Simulation summary

| Compound | System | Method | Remark | NQCC C_Q for ¹⁷O [MHz] | EFG asymmetry parameter η |
|---|---|---|---|---|---|
| a-InGaZnO₄ at a low density of 5.24 g/cm³ | O atom (bonded to 3 In; 3.18 Å from the defect) at interstitial H (charge -1; as a hydroxyl; nearest metals Zn at 2.5 Å, In at 2.7 Å, In at 2.7 Å, Zn at 3.1 Å and In at 3.3 Å) | DFT-r2SCAN | such values missed their lab check; a learned potential made the glass; it may ionize in a larger cell; metals trap two of the electrons, and in HSE06 such forms are almost never as stable as charge +1; includes a lasting rearrangement of the glass | 5.28 | 0.82 |